First-principles data

| compound | symmetry | system | theory | remark | isotropic ⁴⁷Ti hyperfine coupling a [MHz] | axial ⁴⁷Ti hyperfine coupling b (A∥ = a + 2b) [MHz] |
|---|---|---|---|---|---|---|
| rutile TiO<sub>2</sub> | No. 136 | Ir-on-Ti substitution, charge +1, spin 1, about D2h symmetry, nucleus: Ti with 6 O at 1.88 to 2.05 Å, 3.61 Å from the atom with the most spin, mean of 4 alike | DFT-HSE06 | hardly checked against measurements for such a metal | -0.23 | -0.28 |